DFT results

DFT (PBEsol) predicts that Y2TaNbN4O2 [Pm] has a hole effective mass mh* harmonically averaged over directions of 0.909 m0. DFT (PBEsol) predicts that zinc gallium selenide [Fd-3m] has a CBM effective mass of 0.04 m0. MACE-MPA-0 (machine-learned potential) gives Ag8Ni [I4/mmm] ((001) plane strained biaxially by +1.5%) a ΔE vs. the undeformed cell of 1.466 meV atom⁻¹ and an average of the two in-plane principal stresses (tension taken as positive) of 0.850 GPa. DFT-LDA gives VSn3Se8 [P-3m1] a mean density of states in a window of roughly ±0.4 eV centred on EF of 0.579 states/eV per atom, a near-EF spin polarization of 30.01 % and a largest local magnetic moment (spin contribution) of 0.921 μ_B. HSE06 hybrid DFT predicts that RbKMgSnTe4 [P422] has a density of 4.458 g/cm^3, a mean nearest-neighbor separation of 3.009 Å, a unit cell dimension a of 8.868 Å and a unit cell dimension c of 7.370 Å. DFT (PBEsol) predicts that VNbCN [C2/m] has a mean density of states in a window of roughly ±0.2 eV centred on EF of 0.394 states/eV per atom. r2SCAN meta-GGA gives NiCo5Ge3 [P63/mcm] (under an applied pressure of 6 GPa) a mean density of states in a window of roughly ±0.4 eV centred on EF of 0.746 states/eV per atom, a near-EF spin polarization of -10.96 % and a largest local magnetic moment (spin contribution) of 1.329 μ_B. r2SCAN+rVV10 predicts that WPt2SSe5 [P3m1] has a V/N of 21 Å^3/atom. DFT (PBEsol) gives KBa2O6Br [R-3] a heat of formation of -1.5 eV per atom. When HgS (α (cinnabar, hexagonal), P3121) is measured, the band gap is 2.0 eV. HISS+SOC gives mercury sulfide [P3m1] a calculated band gap Eg of 0.8 eV. AM05 predicts that TiRuCu [I4mm] has a heat of formation of -0.2 eV per atom. DFT (PBEsol) gives TaMnNiRh [I-4m2] a magnetization M of 0.0 μ_B/atom. DFT-LDA gives carbon diselenide [Pnma] a calculated band gap Eg of 2.4 eV. r2SCAN+D3(BJ) predicts that InGaAl4Se6 [Cm] (+1.12% shear, axes [010] and [001]) (remark: doubtful) has a CBM effective mass of 0.33 m0. r2SCAN+rVV10 predicts that HfMnAu6 [C2/m] has a magnetization M of 0.6 μ_B/atom. DFT (PBEsol) gives Co4Ni3Ru [P2/m] a density of 9.817 g/cm^3, a mean nearest-neighbor separation of 2.437 Å, a unit cell dimension a of 4.343 Å, a lattice constant b of 2.466 Å, a unit cell dimension c of 8.206 Å and a conventional-cell β of 99.25 °. PET-OMat-S (machine-learned potential) gives cobalt disilicide [P6/mmm] a relative energy E_rel (reference: I4/mcm structure) of 654.3 meV atom⁻¹. DFT (PBEsol) predicts that CoAg7 [Fm-3m] (remark: not the ground state) has a mean density of states in a window of roughly ±0.2 eV centred on EF of 0.579 states/eV per atom, a near-EF spin polarization of -50.83 %, a Hill shear modulus of 39.55 GPa, a VRH-averaged elastic modulus E of 107.1 GPa, a C11 of 151.2 GPa and a C12 of 107.5 GPa. r2SCAN+SOC gives Ba5SrLa2Zn8 [I4/mmm] (remark: doubtful) a mean density of states in a window of roughly ±0.4 eV centred on EF of 0.805 states/eV per atom. r2SCAN+D3(BJ) predicts that Hf3Sn3S2Se10 [Cm] has an avg. NN distance at the Sn site (6 neighbors) of 2.690 Å. r2SCAN meta-GGA gives a sheet of GeBiSbS4 a heat of formation of -0.2 eV per atom. DFT (PBEsol) predicts that Hf3S [P6322] has a density of 11.69 g/cm^3, a mean nearest-neighbor separation of 2.421 Å, a unit cell dimension a of 5.776 Å, a unit cell dimension c of 5.583 Å and an avg. NN distance at the Hf site (2 neighbors) of 2.421 Å. DFT (PBEsol) gives Cu2MnGeS4 [I-42m] ((001) plane strained biaxially by +2%) a magnetization M of 0.6 μ_B/atom. MACE-MPA-0 (machine-learned potential) predicts that CaCu4SbAs [Cmmm] (at 12 GPa) has a V/N of 15 Å^3/atom.